DFT results

We ran ωB97X-D3(BJ) on the transition state of the gas-phase ligand exchange Pt(MeCp)(CH3)3 + Al(C2H5)3 → Pt(C2H5)(MeCp)(CH3)2 + Al(C2H5)2(CH3) (singlet path, step 1 of 2) and found that its Pt-C bond length (bond that breaks during the reaction) is 2.10 Å, its Mayer bond order of the Pt–C bond broken in the reaction is 0.77, its Al-C bond length (bond that breaks during the reaction) is 1.98 Å, its Mayer bond order of the Al–C bond broken in the reaction is 0.88, its Pt-C internuclear distance for the bond formed in going from reactants to products is 2.90 Å and its Mayer bond order (MBO) of the Pt–C bond created during the reaction is 0.19.

We ran ωB97X-D3(BJ) on the transition state of the gas-phase protolysis Pt(CH3)2(cod) + CH3SH → Pt(CH3S)(CH3)(cod) + CH4 (singlet path; cod: 1,5-cyclooctadiene) and found that its breaking Pt–C bond length is 2.29 Å, its Mayer bond order of the breaking Pt–C bond is 0.60, its breaking H–S bond length is 1.64 Å, its Mayer bond order of the breaking H–S bond is 0.48, its Pt-S distance (forming bond) is 2.63 Å and its Mayer bond order (MBO) of the Pt–S bond being formed is 0.37.